Computed values

Crystal  Space group  Case  Functional  Remark  Result
splitting of chemisorbed CH3O into adsorbed CH3 and an oxygen adatom on Si-terminated WSi2(112) with the tetragonal structure  -  -  optB88-vdW//rev-vdW-DF2  the same calculation in rev-vdW-DF2 missed its lab check; the surface itself rearranges  activation energy from the adsorbed reactant 1.93 eV
hexafluoroacetylacetone (enol) adsorbed on Si(100)-(2×1), with one H on each dimer atom  -  coverage 0.85 per nm², reacted: C5H3O2F6 (with H from the surface, on Si)  rev-vdW-DF2//r²SCAN+rVV10  not checked against measurements; other products may be lower  ΔE_ads, reactive, from the gas phase (exothermic < 0) -1.49 eV
dissociation of adsorbed NH3 to adsorbed NH2 and H on Rh(111) with 1.3 preadsorbed acetylacetonate ligands per nm²  -  1.57 nm² cell, acac: acetylacetonate  optB88-vdW//rev-vdW-DF2  the same calculation in rev-vdW-DF2 missed its lab check on clean surfaces' barriers  activation energy from the adsorbed reactant 1.47 eV; activation barrier for the back reaction starting from separately adsorbed products 1.13 eV
interstitial H in a non-crystalline In-Ga-Zn mixed oxide (In:Ga:Zn = 1:1:4 by moles of metal)  -  156-atom sample no. 2  DD-PBE0 + transition-state theory with r²SCAN prefactors  a learned potential made the glass; the activation energy is too high, to judge by measurements  log10 of the defect diffusion coefficient in cm²/s for charge state +1 at 100 °C -18.3; log10 of the defect diffusion coefficient in cm²/s for charge state +1 at 200 °C -14.5; log10 of the defect diffusion coefficient in cm²/s for charge state +1 at 300 °C -12.2; log10 of the defect diffusion coefficient in cm²/s for charge state +1 at 400 °C -10.6
atomic boron overlayer on the copper (111) surface  -  0.9 nm² cell  r²SCAN+rVV10//rev-vdW-DF2  lies above a mixture of thinner and denser layers in rev-vdW-DF2  E_form per adsorbate (mean, 17.7 nm⁻², reference states BH3(g), H2(g)) -0.76 eV; E_form per adsorbate (mean, 22.2 nm⁻², reference states BH3(g), H2(g)) -0.80 eV
wurtzite GaN co-doped with Mg (8.33% of cation sites) and Hf (8.33% of cation sites)  -  (0001) film at -2% biaxial strain, one quasi-random Ga40Mg4Hf4N48 cell  LDA  not checked against measurements  cell parameter a 3.139 angstrom; c-axis lattice parameter 5.223 angstrom
rearranged form of amorphous Si3N4 with NH2 and NH, after replacing 2.6 NH2 per nm² by Br  -  reaction NH2(surface) + 1/2 Br2(g) → Br(surface) + 1/2 N2(g) + H2(g), 1.16 nm² cell  rev-vdW-DF2//r²SCAN+rVV10  not checked against measurements; its edge-sharing tetrahedra may be unusually reactive; one patch of a glass that a learned potential made  mean energy of reaction for building up this coverage from zero 0.05 eV
CoSi2  Fm-3m  Ta on Co's site  RPBE on r²SCAN geometries  not checked against measurements  heat of solution of tantalum (references: bulk Ta and bulk Co) 2.81 eV
BCl3 adsorbed on the amorphous HfO2 surface carrying 6.7 OH per square nanometre  -  coverage 0.84 per nm², intact  rev-vdW-DF2//r²SCAN+rVV10  not checked against measurements; one small patch, and a learned potential made the glass; a bond of the surface opens  electronic adsorption energy ΔE_ads, exothermic negative -1.99 eV
first TS of Si-N bond scission by the OH⁻ ion in aqueous solution (SiH(OH)2-NHSiH3 cluster model of silicon nitride)  -  3 further explicit waters, etchant at 1 mol/L, associative path; at this point: Si-O forms and 2 H transfers  ωB97M-V/SMD//B3LYP-D4  -  WBI(Si–N_leaving) 0.74; IAO charge on the central Si atom 1.59 e; charge of the departing N atom in the intrinsic atomic orbital basis -1.18 e; Wiberg bond order of the Si–O bond being formed 0.26
bare surface of amorphous InGaZnO4  -  reaction HfCl3* → HfCl2* + Cl* (further dissociation; following HfCl4 → HfCl3* + Cl*; the grafted Hf is bonded to three O of the surface), 1.16 nm² cell  r²SCAN+rVV10  one patch of a glass that a learned potential made  top of the slab's occupied states referenced to vacuum before the step -7.49 eV; lowest unoccupied orbital energy of the unreacted slab on the vacuum scale -5.67 eV
clean (110) surface of tungsten  -  reaction [S]* + SiH(NMe2)3 → NMe2* + [S]SiH(NMe2)2* (SiH(NMe2)3 = tris(dimethylamino)silane) at a full inhibitor layer of butanethiol (bound by BuSH → C4H9* + S* + ½ H2; 2.7 per nm²), 1.48 nm² cell, gas at 10 Pa  transition-state theory on rev-vdW-DF2//r²SCAN+rVV10  not checked against measurements; an unconfirmed saddle; with estimated vibrations  base-10 logarithm of the unimolecular rate constant from the adsorbed state in s⁻¹ at 250 °C -18.4